TiN (Fm-3m), (111) surface, 17.1 Å slab, with a stepped cut in a cell of 5.98 × 5.98 Å at 60°, on one of the slab's two faces, for the N atom 2.13 Å below the outermost atom | r²SCAN (remark: r2SCAN probably overstates the clean faces' magnetism) | Bader charge -2.08 e | d_min(N-Ti) 2.116 Å
gas-phase dissociation SMe⁻ → H2CS + H⁻, parent molecule: methanethiyl radical | ωB97M-V//ωB97X-D3(BJ) (remark: not checked against measurements) | dissociation energy D_0 3.26 eV
splitting of a free GaCl₃(OH₂) molecule into neutral GaCl₂(OH₂) and Cl fragments | r²SCAN-D4//ωB97X-D3(BJ) (remark: not checked against measurements) | bond strength (BDE, 0 K) 4.26 eV
fifth intermediate in the aqueous cleavage of the Si-N bond of Si(NH2)2F-NHSiH3 (a cluster model of silicon nitride) by water (helped by HF), 3 further explicit waters, etchant at 1 mol/L, associative path; at this point: adduct | ωB97M-V/SMD//B3LYP-D4 | Si(central)–N(leaving) Wiberg index 0.65 | IAO charge on the central Si atom 1.80 e | IAO partial charge of the leaving nitrogen atom -1.19 e